{"compound": "PbSiN2", "space_group": "I-42d", "system": "on the lattice of CaSiN2", "method": "DFT-HSE06", "average nearest-neighbor distance [angstrom]": 1.904, "average of the 4 shortest interatomic distances from the Pb site [angstrom]": 2.525}
{"compound": "CsO2Cl", "space_group": "C2/c", "method": "DFT-PBEsol", "remark": "without LO-TO splitting", "highest Γ-point phonon frequency [cm^-1]": 856}
{"compound": "Cd2ZnS2Te", "space_group": "P3m1", "method": "DFT (LDA)", "mean atomic volume [Å^3/atom]": 24.9}
{"compound": "ZrTe2S6", "space_group": "C2/m", "method": "r2SCAN+D3(BJ)", "computed band-gap energy [eV]": 1.13}
{"compound": "Ru3Ni2", "space_group": "Cmmm", "method": "PET-OMat-S (machine-learned potential)", "lowest zone-center optical phonon frequency (negative if imaginary) [cm^-1]": 99.92}
{"compound": "NaIr2", "space_group": "Fd-3m", "method": "DFT-HSE06", "mean atomic volume [Å^3/atom]": 16.7}
{"compound": "ordered Ge0.1Si0.9", "space_group": "I-4", "method": "DFT-r2SCAN", "remark": "without LO-TO splitting", "highest Γ-point phonon frequency [cm^-1]": 512}
{"compound": "GaAl6P4As3", "space_group": "R3m", "system": "-2% biaxial strain in the (11-20) plane", "method": "DFT-r2SCAN", "remark": "without LO-TO splitting", "highest Γ-point phonon frequency [cm^-1]": 487}